compound; symmetry; system; expt.; functional; remark; result
Zn6S2Se3Te; P3m1; +3% shear strain between [0001] and [1-100]; -; revPBE+D3(BJ); -; computed energy gap 0.44 eV
MgBi; P-6m2; -; -; LDA; -; wavenumber of the lowest-lying optical phonon at the Brillouin zone centre (negative if imaginary) 117.1 1/cm
ordered Cd0.5Zn0.5S; P-6m2; -; -; LDA; -; wavenumber of the lowest-lying optical phonon at the Brillouin zone centre (negative if imaginary) -26.57 1/cm
CuAlMo2O8; P2; -; -; GGA-PBE; -; E_form -1.96 eV atom⁻¹
Ag2Ga2SeS3; P1; +1.2% biaxial strain in the (001) plane; -; SevenNet-l3i5 (machine-learned potential); doubtful; atomic volume 23.6 A^3/atom
AuPdSnBi; P3m1; -; -; MACE-MPA-0 (machine-learned potential); -; "G_H 18.30 GPa; VRH-averaged elastic modulus E 50.82 GPa; C11 97.23 GPa; C12 73.23 GPa; C13 55.94 GPa; C33 118.3 GPa"
CdZn4S4Se; R3m; -; -; GGA-PBEsol; -; average electron effective mass 0.11 m₀
YSc3InN5; Cm; -; -; GGA-PBEsol; -; hole effective mass m_h* harmonically averaged over directions 0.527 m₀
Ga3PAs2; Cm; Cm order; -; TASK; -; computed energy gap 2.04 eV
GaY2BAs4; Pm; -; -; GGA-PBEsol; -; atomic volume 21.8 A^3/atom
Li4H3O3I; P21/m; -; -; PW91; -; average electron effective mass 0.48 m₀
HfCoSi; F-43m; -; -; GGA-PBEsol; -; magnetic moment 0.26 μ_B/atom
zinc-blende ZnS; F-43m; at 3 GPa; "ZnS (sphalerite, F-43m) at ambient pressure: density 4.09 g/cm³; ZnS (zincblende, F-43m) at ambient pressure: a = 5.409 Å (pure end member of linear composition fit)"; GGA-PBE; -; "unit-cell parameter a 5.379 angstrom; volumetric mass density 4.158 g/cm³; ⟨d_NN⟩ 2.329 angstrom; distance from sulfur to the closest atom in its first coordination shell 2.329 angstrom; first-shell S bond distance (max.) 2.329 angstrom; volumetric strain -3.918 %"
LaAl2B; P6222; -; -; PET-OMAD-S (machine-learned potential); -; atomic volume 18.2 A^3/atom
SrSnTi2O6; P4/mmm; -; -; SevenNet-0 (machine-learned potential); -; wavenumber of the lowest-lying optical phonon at the Brillouin zone centre (negative if imaginary) -188.4 1/cm
WO2; P63/mmc; -; -; rVV10; -; "C13 14.75 GPa; C33 67.98 GPa; C44 12.12 GPa; isotropic Poisson ratio (VRH) 0.269"
Sn3SSe2; I4/mmm; -; -; GGA-PBEsol; -; "volumetric mass density 5.931 g/cm³; ⟨d_NN⟩ 2.906 angstrom; unit-cell parameter a 4.163 angstrom; cell length c 17.64 angstrom; mean distance between the tin site and the 6 closest atoms 2.943 angstrom"
FeTaS4; P-6m2; -; -; LDA; -; magnetic moment 0.22 μ_B/atom
Ge4S2SeTe; Pm; -; -; LDA; -; atomic volume 21.3 A^3/atom
otavite (CdCO3); R-3c; -; -; GW (G0W0@PBEsol); -; computed direct band gap 5.537 eV
MoNi2Al; Fm-3m; -; -; EAM (force field); -; "longitudinal sound speed in the polycrystalline material 5.014 km s⁻¹; transverse acoustic velocity v_T in polycrystalline form 2.395 km s⁻¹; Debye temperature from elastic wave velocities 334.3 K"
HfTaC2; Pm; +1.5% shear strain between [001] and [010]; -; PET-MAD-S 1.6 (machine-learned potential); -; "strain energy 1.572 meV per atom; shear component of the stress tensor 2.936 GPa"
Si2CGe; P3m1; -; -; r²SCAN; -; DOS within ~0.2 eV of E_F 0.122 states/eV per atom
wurtzite AlP; P63mc; -; AlP (zincblende, F-43m): smallest direct gap 3.63 eV (4 K, optical); HSE06+D3(BJ); -; computed direct band gap 3.248 eV